{"compound": "manganese tellurite (MnTeO3)", "space_group": "No. 14", "method": "r²SCAN", "remark": "not the ground state; doubtful", "average electron effective mass [mₑ]": 1.13}
{"compound": "C5H9NO6S", "space_group": "P-1", "system": "+1.5% uniaxial strain along [001]", "method": "rVV10", "remark": "doubtful", "average electron effective mass [mₑ]": 4.27}
{"compound": "Sr2CoZnO2S2", "space_group": "P3m1", "system": "on the lattice of Sr2CoZnO2Se2", "method": "PBEsol", "remark": "doubtful: the gap is so narrow that the bands may be inverted", "average electron effective mass [mₑ]": 2.57}
{"compound": "CdI2-type SiS2", "space_group": "P-3m1", "system": "+4.5% shear strain between [0001] and [11-20]", "method": "rev-vdW-DF2", "remark": "doubtful", "average electron effective mass [mₑ]": 0.38}
{"compound": "delafossite ScCuO2", "space_group": "R-3m", "system": "+4.5% biaxial strain in the (0001) plane, other dimensions held", "method": "HSE06", "average electron effective mass [mₑ]": 0.77}
{"compound": "C20H17ClN2O4", "space_group": "P1", "system": "at 4.5 GPa", "method": "r2SCAN+D3(BJ)", "remark": "doubtful", "average electron effective mass [mₑ]": 4.71}
{"compound": "Na3Ba3As2Bi", "space_group": "P-62m", "system": "at 1.5 GPa", "method": "BEEF-vdW", "average electron effective mass [mₑ]": 0.13}
{"compound": "ZrHfSnS6", "space_group": "No. 156", "method": "r2SCAN+rVV10", "average electron effective mass [mₑ]": 0.59}
{"compound": "C2N2O6S2", "space_group": "No. 15", "method": "r2SCAN+D3(BJ)", "remark": "doubtful", "average electron effective mass [mₑ]": 4.39}
{"compound": "C24H16S2", "space_group": "No. 14", "system": "pressure: 2 GPa", "method": "rVV10", "average electron effective mass [mₑ]": 2.40}
{"compound": "LaMnSbO6", "space_group": "P312", "method": "r²SCAN", "average electron effective mass [mₑ]": 1.33}
{"compound": "Rb3Nb2S11", "space_group": "No. 15", "method": "PBEsol", "remark": "doubtful: the k-points may have missed a band edge, or a crossing of bands", "average electron effective mass [mₑ]": 4.12}
{"compound": "MgSnH6", "space_group": "No. 149", "method": "WC", "average electron effective mass [mₑ]": 0.25}
{"compound": "NaAlS2", "space_group": "No. 164", "method": "HSE06", "average electron effective mass [mₑ]": 0.45}
{"compound": "MnS6F2", "space_group": "No. 12", "method": "r2SCAN+rVV10", "average electron effective mass [mₑ]": 0.89}
{"compound": "WMo3S6Se2", "space_group": "No. 44", "system": "pressure: 0.5 GPa", "method": "r2SCAN+rVV10", "average electron effective mass [mₑ]": 0.62}
{"compound": "AgMgInTe3", "space_group": "No. 8", "method": "r²SCAN", "average electron effective mass [mₑ]": 0.12}
{"compound": "calcium phosphide (Ca3P2)", "space_group": "No. 194", "method": "PBEsol", "average electron effective mass [mₑ]": 1.06}
{"compound": "BaPd2S4", "space_group": "No. 11", "system": "(001) biaxial strain, ε = +0.8%", "method": "r²SCAN", "average electron effective mass [mₑ]": 0.94}
{"compound": "ilmenite-type magnesium metagermanate", "system": "-0.5% uniaxial deformation along [1-100]", "method": "mBJ", "average electron effective mass [mₑ]": 0.43}
{"compound": "NaCaHfNbO6", "space_group": "No. 216", "method": "r²SCAN", "average electron effective mass [mₑ]": 0.52}
{"compound": "Sc2Si4O11", "space_group": "No. 2", "system": "pressure: 1.5 GPa", "method": "LDA", "average electron effective mass [mₑ]": 1.54}
{"compound": "CdGaSbTe", "space_group": "No. 160", "method": "r²SCAN", "remark": "doubtful: the gap is so narrow that the bands may be inverted", "average electron effective mass [mₑ]": 0.02}
{"compound": "NiTa2Cl12", "space_group": "No. 2", "system": "-1.2% uniaxial deformation along [100]", "method": "HSE06", "remark": "doubtful", "average electron effective mass [mₑ]": 2.57}